{"formula": "Pt3Sn", "sg": "P63/mmc", "case": "(10-10) surface, 9.8 Å film", "xc": "DFT (PBEsol)", "E_vac − EF [eV]": 4.71}
{"formula": "MgRhCuSn", "sg": "F-43m", "case": "(110) surface, 8.9 Å film", "xc": "HSE06 hybrid DFT", "E_vac − EF [eV]": 4.06}
{"formula": "PdZn5", "sg": "Cmmm, no. 65", "case": "(010) surface plane, 11.5 Å film", "xc": "r2SCAN+SOC", "E_vac − EF [eV]": 4.44}
{"formula": "RhSnY2", "sg": "P2_1/m, no. 11", "case": "(010) surface plane, 7.7 Å film", "xc": "r2SCAN meta-GGA", "E_vac − EF [eV]": 3.36}
{"formula": "Pd3S2", "sg": "R32, no. 155", "case": "(10-11) surface plane, 4.4 Å film", "xc": "TM", "E_vac − EF [eV]": 4.82}
{"formula": "Y2Zn3Zr", "sg": "P-3m1, no. 164", "case": "(10-10) surface plane, 8.4 Å film", "xc": "DFT (PBEsol)", "E_vac − EF [eV]": 3.13}
{"formula": "CrMnSe4", "sg": "P2/m, no. 10", "case": "2D slab, 1 layer", "xc": "optPBE-vdW", "E_vac − EF [eV]": 5.66}
{"formula": "Au4LaY", "case": "(101) thin film, about 10 Å thick", "xc": "TASK", "E_vac − EF [eV]": 3.79}
{"formula": "IrSnSe4", "sg": "C2/m", "case": "sheet, 2 layers", "xc": "r2SCAN+D3(BJ)-ATM", "E_vac − EF [eV]": 5.95}
{"formula": "RuNiCu2", "sg": "R3m", "case": "(11-20) surface, 6.4 Å film", "xc": "r2SCAN meta-GGA", "remark": "doubtful: the cells may be in different spin or electronic states, so their differences needn't come from the stated change", "E_vac − EF [eV]": 4.37}
{"formula": "As2Au4Ba", "sg": "C2/m, no. 12", "case": "(100) surface plane, 8.0 Å film", "xc": "HISS", "E_vac − EF [eV]": 4.56}
{"formula": "Zr6GeBi2", "sg": "P-62m", "case": "(10-10) surface, 13.2 Å film", "xc": "HISS", "E_vac − EF [eV]": 3.77}
{"formula": "AgAl2Zr2", "sg": "P4/mbm, no. 127", "case": "(100) surface plane, 9.9 Å film", "xc": "r2SCAN meta-GGA", "E_vac − EF [eV]": 3.79}
{"formula": "SY", "case": "(001) thin film, about 11 Å thick, with Mn for the outermost Y", "xc": "DFT (PBEsol)", "E_vac − EF [eV]": 4.32}
{"formula": "N3Ti2Zr2", "sg": "C2/m, no. 12", "case": "(001) surface plane, 10.2 Å film", "xc": "HSE06 hybrid DFT", "E_vac − EF [eV]": 3.50}
{"formula": "ordered Sr3In0.5Al0.5", "sg": "I4/mmm, no. 139", "case": "(100) surface plane, 14.3 Å film", "xc": "rMS-RPBEl", "E_vac − EF [eV]": 2.57}